First-principles data

r2SCAN+U+rVV10 run on Mn(H2PO3)(H2PO2) (space group No. 9), (1 0 0) face finished: surface energy per unit area = 0.14 J m⁻²
r2SCAN+rVV10 run on Mg3GeS4 (space group No. 65), (0 1 0) face finished: surface energy per unit area = 0.55 J m⁻²
DFT (r2SCAN) run on CaCu3Co4O12 (space group Im-3), (100) surface finished: surface energy per unit area = 1.37 J m⁻²
DFT (r2SCAN) run on Ag8PbMg16HgGa6S32 (space group No. 111), (1 0 1) face (remark: may be polar) finished: surface energy per unit area = 0.59 J m⁻²
DFT (r2SCAN) run on AlTaN2 (space group P63/mmc), (10-11) surface finished: surface energy per unit area = 2.80 J m⁻²
DFT (r2SCAN) run on MgAl6GeP8 (space group Pmn21), (120) surface finished: surface energy per unit area = 0.87 J m⁻²
DFT (r2SCAN) run on Zr6Pd16Si7 (space group No. 225), (1 1 1) face finished: surface energy per unit area = 1.87 J m⁻²
r2SCAN+rVV10 run on half-Heusler ZrPtSn, (1 0 0) face finished: surface energy per unit area = 2.18 J m⁻²